an adatom of H on free-standing monolayer MoS2 (2H) under 4% biaxial tension was studied in r²SCAN+rVV10 (remark: depends on the cell's size; not checked against measurements), where its binding energy of the free neutral atom to the sheet (positive if bound) equals 1.17 eV.